compound  space group  case  theory  E_vac − E_VBM [eV]
La5CuTi2O7S5  Pnma  (101) surface, top layer S (out of LaS), then La (out of LaS) and OS, from the bulk band edges  DFT-HSE06  5.48
SrMg2As2  P-3m1  (0001) surface, top layer Mg, then As, from the bulk band edges  r2SCAN+rVV10  4.00
GaAlSb2  R3m  (01-18) surface, top layer GaAlSb2, then GaAlSb2, from the bulk band edges  r2SCAN+rVV10  4.84
ZrNb3(PO4)6  R3  (10-14) surface, top layer 2 O, then 2 P, from the bulk band edges  DFT-r2SCAN  5.66
Ga3AlO6  R-3  (0001) surface, top layer Ga, then 3 O and Al, from the bulk band edges  DFT-r2SCAN  6.90
Cs3NaPt2(CN)8·3H2O  C2/c  (010) surface, top layer Pt2C8N6, then 2 N, from the bulk band edges  DFT-HSE06  6.95
Zn2GeSiP4  I-4  (101) surface, top layer Zn, then P and Ge, from the bulk band edges  DFT-HSE06  5.08
CaY2O4  Pnma  (101) surface, top layer O (out of YO), then O, Y (out of YO) and Ca, from the bulk band edges  DFT-r2SCAN  5.93
BiMgO3  P2_1/c  (001) surface, top layer O, then O and 2 Bi, from the bulk band edges  DFT-HSE06  5.22
layered perovskite strontium pyroniobate  Cmc2_1  (010) surface, top layer O, then Sr, O and Nb, from the bulk band edges  DFT-r2SCAN  6.86
MgFeSi2O6  C2/c  (110) surface, top layer O, then Fe, from the bulk band edges  DFT-HSE06  6.04
lithium triniobate (LiNb3O8)  P2_1/c  (101) surface, top layer 4 O, then 4 O and LiNb3, from the bulk band edges  DFT-r2SCAN  8.80
BaLa2S4  Pnma  (102) surface, top layer BaS, then Ba, from the bulk band edges  DFT-HSE06  5.15
MgCdTe2  Amm2  (010) surface, top layer half a plane of CdTe, then MgTe, from the bulk band edges  DFT-HSE06  5.35
Cd3SeS2  Fdd2  (100) surface, top layer Cd3SeS2, then Cd3SeS2, from the bulk band edges  DFT-HSE06  6.52
AgGaSeS  Cc  (010) surface, ending in S over Ga, from the bulk band edges  DFT-r2SCAN  5.86
arsenic(III) oxide (As2O3)  P2_1  (001) surface, top layer As, then O, AsO and O, from the bulk band edges  r2SCAN+rVV10  6.08
La2MgO4  I4/mmm  (103) surface, ending in half a plane of O over O and La, from the bulk band edges  DFT-r2SCAN  5.69
Ba2CoSi2O7  P-42_1m  (001) surface, top layer 2 Ba, then 2 O, from the bulk band edges  r2SCAN+U  2.09
SrCa3F8  Pm-3m  (221) surface, top layer half a plane of F, then SrCa, from the bulk band edges  DFT-HSE06  8.93
ThRhSb  F-43m  (111) surface, top layer Sb, then Rh, from the bulk band edges  r2SCAN+rVV10  5.39
Ag2GaAlTe4  I-4  (110) surface, top layer Te, then AgAl, from the bulk band edges  DFT-HSE06  5.54
Ca3AlP3  Pnma  (001) surface, top layer half a plane of Ca, then Ca, from the bulk band edges  DFT-r2SCAN  2.56
thortveitite-type indium disilicate  -  (110) surface, top layer 2 O, then In, from the bulk band edges  DFT-r2SCAN  7.84